PET-OMat-S (machine-learned potential) run on intermetallic IrNi2Ag [R-3m] finished: bulk modulus B = 179 GPa
r²SCAN run on ordered AlAs0.2Sb0.8 [R3m], +1% axial strain in the [1-100] direction finished: lowest optical phonon frequency at Γ (imaginary shown as negative) = 40.71 cm^-1